Simulation summary

According to transition-state theory on r2SCAN+rVV10, bis(ethylcyclopentadienyl)ruthenium adsorbed on a full inhibitor layer of bis(dimethylamino)dimethylsilane (bound by SiMe2(NMe2)2 + H* → SiC4H12N* + C2H7N; 2.1 per nm²) on amorphous SiO$_{2}$ with 4.1 OH/nm² (1.45 nm² cell, gas at 10 Pa) (remark: not checked against measurements; one patch of a glass that a learned potential made; the slab has a lower form; with estimated vibrations) has a log10(θ) at adsorption-desorption equilibrium for the intact molecule, 250 °C, reactions ignored of -7.6.
According to transition-state theory on rev-vdW-DF2//r2SCAN+rVV10, MoCl5 adsorbed on a full inhibitor layer of hexafluoroacetylacetone (enol) (bound by Hhfac → C5HO2F6* + ½ H2; 2.8 per nm²) on clean TiN(100) (1.78 nm² cell, gas at 10 Pa) (remark: not checked against measurements; the adsorbed precursor is ionized, so this holds only at about one per cell; with estimated vibrations) has a log10(θ) at adsorption-desorption equilibrium for the intact molecule, 400 °C, reactions ignored of -9.3.
According to transition-state theory on optB88-vdW//r2SCAN+rVV10, tricarbonyl(1,3-cyclohexadiene)ruthenium adsorbed on a full inhibitor layer of acetylacetone (enol) (bound by Hacac → C5H7O2* + ½ H2; 2.5 per nm²) on clean Ru(0001) (1.57 nm² cell, gas at 10 Pa) (remark: not checked against measurements; with estimated vibrations) has a log10(θ) at adsorption-desorption equilibrium for the intact molecule, 250 °C, reactions ignored of -6.3.
According to transition-state theory on rev-vdW-DF2//r2SCAN+rVV10, dichlorobis(cyclopentadienyl)hafnium adsorbed on a full inhibitor layer of aniline (bound by aniline → C6H6N* + ½ H2; 5.4 per nm²), less one molecule per cell, on clean Cu(111) (1.48 nm² cell, gas at 10 Pa) (remark: not checked against measurements; with estimated vibrations) has a log10(θ) at adsorption-desorption equilibrium for the intact molecule, 250 °C, reactions ignored of -9.0.
According to transition-state theory on rev-vdW-DF2//r2SCAN+rVV10, bis(ethylcyclopentadienyl)ruthenium adsorbed on a full inhibitor layer of acetic acid (bound by AcOH + OH* → C2H3O2* + H2O; 4.1 per nm²), less one molecule per cell, on amorphous TiO$_{2}$ with 4.1 OH/nm² (1.46 nm² cell, gas at 10 Pa) (remark: not checked against measurements; one patch of a glass that a learned potential made; with estimated vibrations) has a log10(θ) at adsorption-desorption equilibrium for the intact molecule, 250 °C, reactions ignored of -5.5.
At the transition-state theory on optB88-vdW//r2SCAN+rVV10 level, (cyclopentadienyl)tris(dimethylamido)hafnium adsorbed on a full inhibitor layer of thiophene (bound by thiophene → C4H4S*; 2.7 per nm²) on bare W(110) (1.48 nm² cell, gas at 10 Pa) (remark: not checked against measurements; with estimated vibrations) shows a log10(θ) at adsorption-desorption equilibrium for the intact molecule, 250 °C, reactions ignored of -5.2.
At the transition-state theory on r2SCAN+rVV10 level, (cyclopentadienyl)tris(dimethylamido)hafnium adsorbed on a full inhibitor layer of benzenethiol (bound by PhSH + NH2* → C6H5S* + NH3; 3.4 per nm²), less one molecule per cell, on a-Si$_{3}$N$_{4}$ with 4.3 NH$_{2}$/nm² and 4.3 NH/nm² (1.16 nm² cell, gas at 10 Pa) (remark: not checked against measurements; one patch of a glass that a learned potential made; the slab has a lower form; with estimated vibrations) shows a log10(θ) at adsorption-desorption equilibrium for the intact molecule, 250 °C, reactions ignored of -7.8.
At the transition-state theory on rev-vdW-DF2//r2SCAN+rVV10 level, tetrakis(dimethylamido)hafnium adsorbed on a full inhibitor layer of aniline (bound by aniline → C6H6N* + H*; 4.5 per nm²) on clean (001) surface of C54-type TiSi$_{2}$ (1.57 nm² cell, gas at 10 Pa) (remark: not checked against measurements; the slab has a lower form; with estimated vibrations) shows a log10(θ) at adsorption-desorption equilibrium for the intact molecule, 250 °C, reactions ignored of -10.9.
According to transition-state theory on r2SCAN+rVV10, tricarbonyl(trimethylenemethane)ruthenium adsorbed on a full inhibitor layer of butanethiol (bound by BuSH + OH* → C4H9S* + H2O; 3.1 per nm²), less one molecule per cell, on amorphous Ta$_{2}$O$_{5}$ with 4.7 OH/nm² (1.27 nm² cell, gas at 10 Pa) (remark: not checked against measurements; one patch of a glass that a learned potential made; the slab has a lower form; with estimated vibrations) has a log10(θ) at adsorption-desorption equilibrium for the intact molecule, 250 °C, reactions ignored of -5.1.
According to transition-state theory on ωB97M-V//r2SCAN+rVV10, tricarbonyl(trimethylenemethane)ruthenium adsorbed on a full inhibitor layer of 3-hexyne (bound by hexyne + H* → C6H11*; 2.5 per nm²) on amorphous HfO$_{2}$ with 6.7 OH/nm² (1.19 nm² cell, gas at 10 Pa) (remark: not checked against measurements; one patch of a glass that a learned potential made; with estimated vibrations) has a log10(θ) at adsorption-desorption equilibrium for the intact molecule, 250 °C, reactions ignored of -8.4.
At the transition-state theory on optB88-vdW//r2SCAN+rVV10 level, MoO2Cl2 adsorbed on bare Pt(111) (1.07 nm² cell, gas at 10 Pa) (remark: not checked against measurements; its electronic state is in doubt; the adsorbed molecule has a nearly broken bond) shows a log10(θ) at adsorption-desorption equilibrium for the intact molecule, 250 °C, reactions ignored of -2.8.
At the transition-state theory on rev-vdW-DF2//r2SCAN+rVV10 level, MoCl5 adsorbed on a full inhibitor layer of aniline (bound by aniline → C6H6N* + ½ H2; 3.4 per nm²), less one molecule per cell, on bare WC(0001), ending in W (0.88 nm² cell, gas at 10 Pa) (remark: not checked against measurements; with estimated vibrations) shows a log10(θ) at adsorption-desorption equilibrium for the intact molecule, 400 °C, reactions ignored of 0.0.
At the transition-state theory on r2SCAN+rVV10 level, MoO2Cl2 adsorbed on a full inhibitor layer of isopropanol (bound by iPrOH + OH* → C3H7O* + H2O; 3.6 per nm²) on amorphous Al2O3 with 7.2 OH per nm² (1.11 nm² cell, gas at 10 Pa) (remark: not checked against measurements; one patch of a glass that a learned potential made; the slab has a lower form; with estimated vibrations) shows a log10(θ) at adsorption-desorption equilibrium for the intact molecule, 400 °C, reactions ignored of -10.1.
According to transition-state theory on r2SCAN+rVV10, tetrakis(dimethylamido)hafnium adsorbed on a full inhibitor layer of butanethiol (bound by BuSH + OH* → C4H9S* + H2O; 3.0 per nm²), less one molecule per cell, on hydroxylated monoclinic ZrO$_{2}$ (-111) surface with a bridging OH density of 4.5 nm⁻² (1.33 nm² cell, gas at 10 Pa) (remark: not checked against measurements; with estimated vibrations) has a log10(θ) at adsorption-desorption equilibrium for the intact molecule, 250 °C, reactions ignored of -7.3.
At the transition-state theory on optB88-vdW//r2SCAN+rVV10 level, Mo(C6H6)2 adsorbed on a full inhibitor layer of acetic acid (bound by AcOH → C2H3O* + O* + ½ H2; 3.9 per nm²), less one molecule per cell, on clean Mo(110) (1.54 nm² cell, gas at 10 Pa) (remark: not checked against measurements; a structure isn't fully relaxed; with estimated vibrations) shows a log10(θ) at adsorption-desorption equilibrium for the intact molecule, 250 °C, reactions ignored of -1.5.
According to transition-state theory on r2SCAN+rVV10, H2 adsorbed on Si(100)-(2×1), with one H on each dimer atom, carrying the product of Si-H* + RuCpEt(CO)2 → Si-RuEt(CO)2* + CpH (1.18 nm² cell, gas at 10 Pa) (remark: not checked against measurements; includes a rearrangement of the surface) has a log10(θ) at adsorption-desorption equilibrium for the intact molecule, 250 °C, reactions ignored of -3.1.
According to transition-state theory on rev-vdW-DF2//r2SCAN+rVV10, tetrakis(ethylmethylamido)hafnium adsorbed on NH$_{2}$/NH$_{3}$-terminated AlN(0001), with NH$_{2}$ on 3/4 and NH$_{3}$ on 1/4 of the topmost Al atoms (1.00 nm² cell, gas at 10 Pa) (remark: not checked against measurements; crowded by its periodic images; the polar slab has an unscreened field) has a log10(θ) at adsorption-desorption equilibrium for the intact molecule, 250 °C, reactions ignored of -8.3.